Computed values

Crystal  System  Functional  Result
antipolar o-HfO₂ (Pbca) with 6.25% Gd cation substitution compensated by 1.56% vacancies on the O sublattice  epitaxial constraint: polar phase (111), biaxial strain -3%, orientation of lowest energy for this phase, 1 SQS, Hf₃₀Gd₂O₆₃  r2SCAN+rVV10  mean Bader charge of Gd 2.20 e; mean Bader charge of Hf 2.72 e; mean Bader charge of O -1.36 e
antipolar o-ZrO₂ (Pbca) with 12.5% Gd cation substitution compensated by 3.12% vacancies on the O sublattice  epitaxial constraint: polar phase (001), biaxial strain +2%, orientation of lowest energy for this phase, 1 SQS, Zr₂₈Gd₄O₆₂  r2SCAN+rVV10  mean Bader charge of Gd 2.21 e; mean Bader charge of Zr 2.68 e; mean Bader charge of O -1.35 e